- gas-phase dissociative electron attachment e⁻ + EtSH → CH3CH2S + H⁻, parent molecule: ethanethiol: PBE0-D3(BJ)//ωB97X-D3(BJ) (remark: not checked against measurements) thermochemical threshold at 0 K 2.97 eV
- gaseous ReO(NH2)⁺, quartet, cation of: amidooxorhenium: ωB97X-D3(BJ) zero-point vibrational energy 0.778 eV, ω_min (harmonic) 225 cm⁻¹, highest harmonic vibrational frequency 3584 cm⁻¹
- MnP-type NiSi in Pnma, Zr migration by the vacancy mechanism, path: the lowest for long-range travel along one line, on Ni's site, paired with a vacancy of Ni: DFT (PBEsol) (remark: a rival form or path lies close; not checked against measurements) lowest principal value of the elastic dipole difference, saddle point minus orientation-averaged ground state (positive = expansive) -2.5 eV, middle eigenvalue of ΔP = P_saddle − ⟨P_ground state⟩, with ⟨ ⟩ the average over orientations (positive for lattice expansion) 3.1 eV, largest principal value of the saddle-point elastic dipole tensor relative to the orientationally averaged ground-state dipole tensor (positive for lattice expansion) 21.8 eV
- gaseous Ni(acac)⁺, triplet, cation of: (acetylacetonato)nickel: ωB97X-D3(BJ) Ni–O interatomic distance (central atom to ligand) 1.817 angstrom, angle between two Ni–O bonds 106 degrees
- Ni_Hf in free-standing monolayer 1T-HfS₂: hybrid DFT (HSE06) (remark: such sites, shapes and spins missed their lab check) net spin polarization N_↑ − N_↓ in the +2 charge state 0.0 μ_B, nearest-neighbour Ni–S distance in charge state +2 2.26 angstrom, Bader partial charge on the Ni atom, cell charge +2 0.74 e, net spin polarization N_↑ − N_↓ in the +1 charge state 1 μ_B, nearest-neighbour Ni–S distance in charge state +1 2.31 angstrom, Bader partial charge on the Ni atom, cell charge +1 0.83 e
- wurtzite aluminum nitride, P atom occupying an Al lattice site, charge +1, spin 1/2, about Cs symmetry, nucleus: N with 1 P at 1.75 Å and 3 Al at 1.93 to 1.96 Å, 1.75 Å from the atom with the most spin: PBEsol on HSE06 geometries (remark: this charge is never the stable one) a_iso(¹⁴N) 51.9 MHz, nitrogen-14 anisotropic hyperfine parameter (A∥ − a)/2 2.84 MHz, ¹⁴N nuclear quadrupole coupling constant 2.23 MHz, integrated spin magnetization in the atom's Voronoi volume 0.084 electrons
- H₂SO₄-promoted Si–N hydrolysis of the silicon nitride model cluster SiF₃-N(SiH₃)₂ in water, associative reaction path, 1 M etchant as a preformed complex, 3 added explicit waters: r2SCAN-D4/SMD//B3LYP-D4 (remark: this method missed its lab check) Gibbs free energy of association of the separated reactants into the reactant complex at 25 °C 24.9 kJ/mol, Gibbs energy of activation for TS1 measured from the separated reactants (Si-O formation and H transfer, 25 °C) 42.3 kJ/mol, ΔG of the first intermediate (adduct) vs. separated reactants at 25 °C 32.3 kJ/mol, ΔG(separated reactants → TS2) at 25 °C (H transfer) 38.3 kJ/mol, Gibbs free energy of the second intermediate (adduct) relative to the separated reactants at 25 °C 20.8 kJ/mol, ΔG‡ for Si-O bond formation via TS3 measured from the separated reactants at 25 °C 45.1 kJ/mol
- gaseous CdBr2⁺, doublet, cation of: cadmium dibromide: ωB97X-D3(BJ) ω_harm (mode 1 of 4, numbered by increasing wavenumber) 45 cm⁻¹, ω_harm (mode 2 of 4, numbered by increasing wavenumber) 47 cm⁻¹, ω_harm (mode 3 of 4, numbered by increasing wavenumber) 155 cm⁻¹, ω_harm (mode 4 of 4, numbered by increasing wavenumber) 318 cm⁻¹
- ruthenium aluminide (RuAl) in Pm-3m, (210) face, outer planes as cut: Ru/Al/Ru/Al at depths of 0.0/0.7/1.3/2.0 Å: r2SCAN+rVV10//rev-vdW-DF2 (remark: not checked against measurements) electron work function 4.44 eV
- clean (110) surface of molybdenum, reaction HfCl4 → HfCl3* + Cl* at a full inhibitor layer of (dimethylamino)trimethylsilane (bound by SiMe3(NMe2) → SiC5H14N* + ½ H2; 2.0 per nm²), less one molecule per cell,, in-plane cell area 1.54 nm²: rev-vdW-DF2//r2SCAN+rVV10 (remark: not checked against measurements) energy of the transition state with respect to the separated reactants -2.96 eV, activation barrier from the adsorbed state 0.12 eV, ΔE_TS, inhibited minus uninhibited surface, each at its best site -0.12 eV, reaction energy before product desorption, relative to the separated reactants -3.05 eV
- the gas-phase dissociative ionization e⁻ + CrO2F → CrOF + O⁺ + 2 e⁻: CCSD(T)//ωB97X-D3(BJ) (remark: not checked against measurements; some of this molecule's thresholds have a large triples correction; spin-contaminated) thermochemical threshold at 0 K 18.28 eV
- wurtzite AlN(0001) thin-film capacitor with its top and bottom Ni(110) electrodes shorted together, film: 8 cation layers, single domain, electrodes: FCC Ni strained to film, interfaces: abrupt, layer numbering: ascending in the direction of P: r2SCAN+rVV10 (remark: not checked against measurements) layer-resolved out-of-plane cation–anion polar shift (cation layer 1) 0.56 angstrom, layer-resolved out-of-plane cation–anion polar shift (cation layer 2) 0.57 angstrom, layer-resolved out-of-plane cation–anion polar shift (cation layer 3) 0.58 angstrom, layer-resolved out-of-plane cation–anion polar shift (cation layer 4) 0.58 angstrom, layer-resolved out-of-plane cation–anion polar shift (cation layer 5) 0.58 angstrom, layer-resolved out-of-plane cation–anion polar shift (cation layer 6) 0.58 angstrom
- aqueous reaction HF + H8F2O5Si5 (SMILES F[Si]1(F)O[SiH2]O[SiH2]O[SiH2]O[SiH2]O1) → SiF3(OSiH2OSiH2OSiH2OSiH2OH), pure water as a continuum only, non-dissociated solutes at 1 mol/L: PBE0-D3(BJ)/SMD//B3LYP-D4 (remark: checked against only a few measurements; the continuum hydrates HF too weakly) free-energy change ΔG from reactants to products at 25 °C 7.9 kJ/mol
- ordered Hf₀.₅Zr₀.₅O₂ in Pc, Al atom occupying a Zr lattice site, polar orthorhombic phase, Hf and Zr in alternate (001) planes, charge +1, spin 1, about C1 symmetry, nucleus: O with 1 Al at 2.03 Å and 2 Hf at 2.17 to 2.32 Å, with the most spin, mean of 2 alike: hybrid DFT (HSE06) (remark: a lower, rearranged state exists) N_p↑ − N_p↓ in the atom's PAW sphere 0.665 electrons
- adsorbed Cl₂ on clean NiAl(110), coverage 1.08 per nm², reacted: split into 2 × Cl (on Al and Ni), 1 Cl-Cl bond opened: RPBE (remark: the same calculation in r2SCAN+rVV10 missed its lab check) energy change on reactive adsorption of the gas-phase molecule (negative if exothermic) -3.22 eV
- amorphous SiO₂ surface bearing 4.1 OH groups per nm², reaction O-H* + Hf(NO3)4 → O-Hf(NO3)3* + HNO3 at a full inhibitor layer of bis(dimethylamino)dimethylsilane (bound by SiMe2(NMe2)2 + H* → SiC4H12N* + C2H7N; 2.1 per nm²), in-plane cell area 1.45 nm²: optB88-vdW//r2SCAN+rVV10 (remark: not checked against measurements; one patch of a glass that a learned potential made; the slab has a lower form) E(separated products) − E(separated reactants) 0.52 eV
- amorphous InGaZnO₄ bearing 6.9 OH groups per square nanometer, N atom (in C8H25N4Zr; bonded to H, 2 C and Zr) of reacted Zr(NMe2)4 (turned into C8H25N4Zr (with H from the slab, on Ga and O)), surface concentration Γ = 0.86 nm⁻²: r2SCAN ΔSCF on r2SCAN+rVV10 geometries (remark: not checked against measurements; one small patch, and a learned potential made the glass; the surface is metastable, as it has a lower form; other products may be lower) N 1s core-electron binding energy shift (ΔCEBE) from N attached to 2 C and one Zr in gaseous Zr(N(CH3)2)4 2.00 eV, N 1s core-level shift excluding final-state screening (vs. N coordinated to 2 C and one Zr in Zr(NMe2)4 gas) 2.20 eV, final-state (screening) part of the N 1s shift (relative to N bonded to 2 C and Zr in gaseous Zr(NMe2)4) -0.20 eV
- diamond cubic silicon, substitutional Ag atom, total spin moment of 1 μB in the 0 charge state and 2 μB in the -1 charge state: hybrid DFT (HSE06) (remark: the spin is unsure) (−/0) level relative to the valence band maximum 0.66 eV, (−/0) level's depth below the conduction band minimum 0.48 eV [expt.: Si (Fd-3m): defect level above the valence band 0.34 eV (for Ag, 300 K, acceptor), defect level below the conduction band 0.54 eV (for Ag, acceptor, substitutional)]
- neutral hydrolysis of the Zr–N bond of Zr(OH)₃-NH₂ (a model cluster for the oxidized zirconium nitride surface) in water, extra explicit H2O: 3, medium: pure water, reaction: hydrolysis: ωB97M-V/SMD//B3LYP-D4 (remark: this method missed its lab check; the metal has fewer neighbors than in many solids, so may react far more easily than its film; the metal may hold too few waters; ωB97M-V's barriers on metals are below measured ones) Gibbs energy of activation at 25 °C taken as the largest increase from the reactants or any preceding minimum 46.9 kJ/mol, log10 of the per-bond transition state theory rate in s⁻¹ at 25 °C in pure H2O 4.6
- rhodium silicide (RhSi) in Pnma, free-standing [001] nanowire (d = 0.47 nm), 8 atoms per unit cell, composition Rh₄Si₄, T = 300 K, transport along the wire axis: DFT (r2SCAN) (remark: not checked against measurements; partly reconstructed from the ideal cut) ballistic-limit conductance (chemical potential shift Δμ = -0.2 eV) 1.75 G₀, ballistic-limit conductance (chemical potential shift Δμ = -0.1 eV) 0.286 G₀, ballistic-limit conductance (chemical potential shift Δμ = +0.1 eV) 0.304 G₀, ballistic-limit conductance (chemical potential shift Δμ = +0.2 eV) 1.73 G₀
- Ca/Nb co-substituted Pca2₁ Hf₀.₅Zr₀.₅O₂ (Ca on 6.25% of cation sites, Nb on 12.5% of cation sites), stress-free boundary conditions, one quasirandom Hf₁₃Zr₁₃Nb₄Ca₂O₆₄ simulation cell, whole-cell polarization switching that swaps polar and spacer layers: DFT (r2SCAN) (remark: the same calculation in r2SCAN+rVV10 missed its lab check; real films switch at far lower fields) intrinsic coercive field from the maximum slope of the switching path, forward 9.5 MV/cm, homogeneous-switching coercive field from the path's steepest slope, backward 9.1 MV/cm
- F_O in amorphous In-Ga-Zn-O (In:Ga:Zn = 2:1:2), O site with d(O–Ga) = 1.94 Å, d(O–Zn) = 1.98, 1.99 Å and d(O–In) = 2.22 Å in the defect-free cell, ε_F at CBM, μ = ½E(F₂) and ½E(O₂): DFT (r2SCAN) (remark: a learned potential made the glass; not checked against measurements; one site in one model; in a larger cell the conduction band may take its electrons) energy required to form the defect in charge state -1 1.50 eV
- gas-phase reaction WCl5(NMe3) → WCl5 + NMe3: a collision-limit estimate on PBE0-D3(BJ) (remark: not checked against measurements; spin-orbit coupling is treated only roughly) common logarithm of an upper bound on the high-pressure-limit rate constant in s⁻¹ at 200 °C 8.3, common logarithm of an upper bound on the high-pressure-limit rate constant in s⁻¹ at 300 °C 10.0, common logarithm of an upper bound on the high-pressure-limit rate constant in s⁻¹ at 400 °C 11.2
- β-silicon nitride, pair made of a C atom occupying a N lattice site and a P atom occupying a Si lattice site, most favourable atomic arrangement for each defect charge: DFT (r2SCAN) (remark: its two charges lie on unlike sites or axes; not checked against measurements) (0/+) level relative to the valence band maximum 0.49 eV, pressure coefficient of ε(+1/0) − E_V -5 meV/GPa, pressure coefficient of E_C − ε(+1/0) 19 meV/GPa
- the aqueous cleavage of the Ga-As bond of Ga(OH)2(H2O)-AsH2 (a cluster model of GaAs) by OH⁻, no further explicit waters, etchant at 1 mol/L, hydrolysis: ωB97M-V/SMD//B3LYP-D4 (remark: this method missed its lab check; includes the metal's uptake of water; the metal may hold too few waters; with so few waters the separated reactants lie too high, so the etchant seems too reactive) electronic complexation energy (reactant complex minus separated reactants) -129.4 kJ/mol, electronic energy of the first transition state relative to the separated reactants (Ga-O forms and Ga-As breaks) -38.5 kJ/mol, electronic energy of the intermediate relative to the separated reactants (with the bond broken and no new group other than water on the metal) -51.8 kJ/mol, electronic energy of TS2 (H transfer) relative to the separated reactants -45.7 kJ/mol, ΔE_el(separated reactants → product complex) -117.5 kJ/mol
- amorphous In-Ga-Zn oxide (In:Ga:Zn = 2:1:1), O atom (bonded to 4 In at 2.08 to 2.47 Å), defect-free, quenched sample 1: HSE06 on r2SCAN geometries (remark: such values missed their lab check; a learned potential made the glass) NQCC C_Q for ¹⁷O 3.12 MHz
- non-crystalline Ga-Zn oxide of metal composition Ga:Zn = 2:1, Ga atom (with a share of the trapped electrons; neighbours O at 1.87, 1.89 and 1.97 Å; nearest metal Ga at 2.38 Å; 3.97 Å from the defect) at interstitial H (charge -1; as a hydroxyl; nearest metals Ga at 2.4 Å, Ga at 2.4 Å, Ga at 2.5 Å, Ga at 2.5 Å and Ga at 2.6 Å): DFT (r2SCAN) (remark: not checked against measurements; a learned potential made the glass; metals trap two of the electrons, and in HSE06 such forms are almost never as stable as charge +1; without the cell's charged background, about 0.2 eV higher per unit of positive charge; with the core hole its sign may differ) Ga 1s binding energy shift in the initial-state approximation, relative to the Ga mean in the pristine film 0.01 eV, defect-induced initial-state shift in the Ga 1s binding energy of the same atom -0.06 eV
- dissociation of adsorbed NH₂NH to adsorbed NH₂ and NH on N-terminated ε-TaN(10-11): harmonic transition-state theory on optB88-vdW//rev-vdW-DF2 (remark: the same calculation in rev-vdW-DF2 missed its lab check on barriers) log₁₀ of the forward rate constant k_f (s⁻¹) at 200 °C 11.1, log₁₀ of the forward rate constant k_f (s⁻¹) at 300 °C 11.6, log₁₀ of the forward rate constant k_f (s⁻¹) at 400 °C 11.9, log10 k_b (s⁻¹ per site, unit coverages) at 300 °C -16.3
- SrIrP in P2₁3, at the r2SCAN equilibrium geometry: HSE06 + Boltzmann transport with a constant mean free path (remark: the same calculation in r2SCAN missed its lab check) 295 K ordinary Hall coeff. (low field, − for electrons, + for holes) 9.86 ×10⁻¹⁰ m³/C
- ZrAl in Cmcm, complex of one Al atom on an Zr site and one Zr vacancy: r2SCAN + transition-state theory with r2SCAN vibrations (remark: this method missed its lab check on diffusion in compounds; its lowest form is Al vacancy plus 2 × Al on Zr's site; a lower path may exist; uses lower magnetic states in which it wasn't relaxed) log10 of the defect diffusion coefficient along the b axis in cm²/s at 300 °C -20.7
- tungsten disilicide (WSi₂) in I4/mmm, glide by [100] on the (013) slip plane, cut between adjacent atomic planes with a spacing of 2.00 Å: DFT (r2SCAN) magnitude of the slip vector 3.211 angstrom
- AsGaIn≡As• defect near the interface of Al₂O₃ on As-ended In₀.₅Ga₀.₅As(001), in In₀.₅Ga₀.₅As, 1.3 Å from the lower As-terminated In₀.₅Ga₀.₅As(001)/Al₂O₃ interface (no. 2): HISS (remark: one site in one model; the defect moves or rebonds away from this site; the same calculation in HSE06 failed its lab check on Si and SiC) Fermi level position above the In₀.₅Ga₀.₅As VBM where the stable charge state changes between +1 and -1 0.01 eV